formula	space group	system	functional	work function [eV]
B2 TiCo(110) slab	-	outermost layer TiCo, subsurface TiCo	r2SCAN	4.17
MgCo6P4(10-10) slab	P-6m2	outermost layer a half-occupied layer of Mg, subsurface 2 Co	r2SCAN	3.78
CeNi4Si	Cmmm	(001) surface, ending in CeNi2 over Ni2Si	r2SCAN	3.78
Sc3Ni2RhSn3(11-20) slab	P-62m	outermost layer 2 Sc, subsurface Sn	r2SCAN	3.73
CaNiGa4	Cmcm	(112) surface, ending in Ga over Ni	r2SCAN	3.99
BaNi2Si2	Cmcm	(110) surface, ending in 2 Si over BaNi2	r2SCAN	4.19
NbNi4P16(100) slab	C2/c	outermost layer 2 P, subsurface P	r2SCAN	5.37
Sm2Mn12P7(10-10) slab	P-6	outermost layer Mn, subsurface P and Sm	r2SCAN	3.38
La3SnO3(100) slab	C2/m	outermost layer O, subsurface Sn	r2SCAN	3.12
Ni3Te2Se4	C2/m	(201) surface, ending in half a plane of Se over Te	r2SCAN	5.04
Zr6CuAs2	P-62m	(10-10) surface, ending in Zr over As, Zr and Zr2Cu	r2SCAN	3.67
MgRhCuAu(001) slab	Pmmm	outermost layer CuAu, subsurface MgRh	r2SCAN	4.53
La3Mn4Sn4(001) slab	Immm	outermost layer a half-occupied layer of La, subsurface 2 Mn	r2SCAN	2.73
Y5MgZn4(101) slab	P4/mmm	outermost layer YZn, subsurface YZn and YMg	r2SCAN	3.54
ScAu2	I4/mmm	(101) surface, ending in half a plane of Au over Sc	r2SCAN	4.16
CoNb3S6(10-11) slab	P6_322	outermost layer S, subsurface Nb, S, S, Nb, S, S, Nb, S and Co	r2SCAN	4.54
Tm4Ni2InGe4(010) slab	C2/m	outermost layer Tm4Ni2InGe4, subsurface Tm4Ni2InGe4	r2SCAN	4.01
LaMg11Ag(110) slab	C2/m	outermost layer Mg, subsurface LaMg4	r2SCAN	3.56
LaFe4P12(100) slab	Im-3	outermost layer LaP4, subsurface 4 P	r2SCAN	4.23
GeSi64(100) slab	P-43m	outermost layer 7 Si (out of 8 Si), subsurface GeSi8, 8 Si and 8 Si	r2SCAN	4.87
Pd5Ga3(010) slab	Pbam	outermost layer a half-occupied layer of Pd, subsurface Ga	r2SCAN	4.56
Y3Ru4Ge13(110) slab	Pm-3n	outermost layer 3 Ge, subsurface Ru2Ge	r2SCAN	4.27
1T-LiVS2(10-11) slab	-	outermost layer a half-occupied layer of Li, subsurface S	r2SCAN	4.37
Hf2Pt3	I4/mmm	(110) surface, ending in Hf2Pt3 over Hf2Pt3	r2SCAN	4.32
Pt5SnSi(100) slab	P4/mmm	outermost layer Pt2Sn, subsurface Pt3Si	r2SCAN	4.61
ScNi2P2	I4/mmm	(101) surface, ending in P over Ni	r2SCAN	5.09
SrYPd4In2(0001) slab	P-6m2	outermost layer a half-occupied layer of Sr, subsurface Pd	r2SCAN	2.29
TiTe5(041) slab	Cmcm	outermost layer Te, subsurface Te, a half-occupied layer of Ti, Te, 2 Te, Te and 2 Te	r2SCAN+rVV10	4.66
MgCu4Sn	F-43m	(100) surface, ending in half a plane of Mg over 2 Cu	r2SCAN	3.81
MnCo(100) slab	Pm-3m	outermost layer Mn, subsurface Co	r2SCAN	3.91
La2InGe2(110) slab	P4/mbm	outermost layer a half-occupied layer of In, subsurface La	r2SCAN	3.21
ScFe6Sn6(10-10) slab	P6/mmm	outermost layer ScFe2Sn2, subsurface 2 Sn	r2SCAN	4.06